Calculated properties

a-Al2O3 (7.2 OH/nm²), surface Al atom (bonded to 3 O, and to 2 F of the adsorbate; 0.9 Å below the adsorbate-free surface's top heavy atom) beside reacted XeF2 (split into Xe (with no bond to the surface) and 2 × F (on Al)), surface concentration Γ = 0.90 nm⁻²
functional: r²SCAN ΔSCF on r²SCAN+rVV10 geometries
remark: its lab check passed, but had no case like this; one small patch, and a learned potential made the glass; the surface is metastable, as it has a lower form; its calibration, in a metal, may not carry over; other products may be lower
Al 2p3/2 BE (vs. E_vac of the adsorbate-free surface, one-point calibration to experiment): 80.29 eV

dried amorphous SiO2, with strained, exposed Si and 1.4 free OH per nm², Al atom (in C4H10Al; bonded to 2 C, and to O of the surface) of reacted AlEt3 (split into C4H10Al (on O) and C2H5 (on Si)), coverage 0.69 per nm²
functional: HSE06 ΔSCF on r²SCAN+rVV10 geometries
remark: its lab check passed, but had no case like this; one small patch, and a learned potential made the glass; the surface is metastable, as it has a lower form; its calibration, in a metal, may not carry over; other products may be lower
Al 2p3/2 BE (vs. E_vac of the adsorbate-free surface, one-point calibration to experiment): 79.38 eV

bare RuAl (110) substrate, surface Al atom (bonded to 6 Ru and 3 Al, and to C and Ru of the adsorbate; level with the adsorbate-free surface's top heavy atom) beside intact adsorbed tricarbonyl(1,3-cyclohexadiene)ruthenium, surface concentration Γ = 1.00 nm⁻²
functional: PBEsol ΔSCF on r²SCAN+rVV10 geometries
remark: its lab check passed, but had no case like this; its calibration, in a metal, may not carry over
Al 2p3/2 binding energy (referenced to the Fermi level, calibrated to one measured line): 72.11 eV

bare AlN (10-10) substrate
functional: HSE06 ΔSCF on r²SCAN+rVV10 geometries
remark: its lab check passed, but had no case like this; its calibration, in a metal, may not carry over
vacuum-referenced Al 2p3/2 XPS binding energy of the interior component at a depth of roughly 4 Å (calibrated to a single measured peak): 77.40 eV

bare NiAl (110) substrate, surface Al atom (bonded to 6 Ni and 2 Al, and to F of the adsorbate; 0.2 Å above the adsorbate-free surface's top heavy atom) beside reacted CF3 (split into CF2 (on Ni) and F (on Al)), surface concentration Γ = 1.08 nm⁻²
functional: PBEsol ΔSCF on r²SCAN+rVV10 geometries
remark: its lab check passed, but had no case like this; its calibration, in a metal, may not carry over; other products may be lower
Al 2p3/2 binding energy (referenced to the Fermi level, calibrated to one measured line): 72.80 eV

amorphous InGaZnO4 with 6.9 OH per nm², Al atom (in C4H10Al; bonded to 2 C, and to 2 O of the surface) of reacted AlEt3 (split into C4H10Al (on O) and C2H5 (on Ga)), coverage 0.86 per nm²
functional: r²SCAN ΔSCF on r²SCAN+rVV10 geometries
remark: its lab check passed, but had no case like this; one small patch, and a learned potential made the glass; the surface is metastable, as it has a lower form; its calibration, in a metal, may not carry over; other products may be lower
Al 2p3/2 BE (vs. E_vac of the adsorbate-free surface, one-point calibration to experiment): 77.89 eV